At the r²SCAN level, the (1 1 0) facet of Zr3AuC [Cmcm, orthorhombic] (9.7 Å thick film) shows an average nearest-neighbor distance of 2.345 angstrom, a height difference between the highest and lowest nuclei in the film of 8.613 angstrom and a minimum nearest-neighbour distance of 2.082 angstrom.